Computed values

| compound | symmetry | method | polycrystalline P-wave velocity VP [km/s] | polycrystalline shear wave velocity vs [km/s] | Debye temperature (TD) derived from the elastic tensor [K] |
|---|---|---|---|---|---|
| hafnium disulfide | Pnma, orthorhombic | r2SCAN, from the elastic constants | 4.40 | 2.06 | 251 |
| InGeTe | R3̄m, rhombohedral | r2SCAN+rVV10, from the elastic constants | 3.11 | 1.83 | 188 |
| iron diboride | Pnma, orthorhombic | r2SCAN, from the elastic constants | 10.50 | 6.49 | 1108 |
| La2Be2O5 | C2/c | r2SCAN, from the elastic constants | 6.58 | 3.68 | 537 |
| monoclinic AlNbO4 | C2/m | r2SCAN, from the elastic constants | 8.36 | 4.36 | 634 |
| lutetium carbodiimide | R3̄c, rhombohedral | r2SCAN, from the elastic constants | 5.08 | 2.39 | 297 |
| gallium vanadium oxide (Ga₄V₂O₉) | C2/c, monoclinic | r2SCAN+U, from the elastic constants | 7.74 | 3.97 | 616 |
| perovskite samarium scandate | - | r2SCAN, from the elastic constants | 6.82 | 3.75 | 532 |
| barium strontium oxide (Ba₃Sr₄O₇) | Immm, orthorhombic | r2SCAN, from the elastic constants | 5.13 | 2.90 | 360 |
| calcium mercury oxide (CaHgO₂) | R3̄m, rhombohedral | r2SCAN, from the elastic constants | 3.89 | 1.61 | 173 |
| YScO₄ | Cm, monoclinic | r2SCAN, from the elastic constants | 7.62 | 4.00 | 579 |
| mercury aluminum sulfide (HgAl₂S₄) | Fd3̄m, cubic | r2SCAN+rVV10, from the elastic constants | 5.41 | 2.73 | 331 |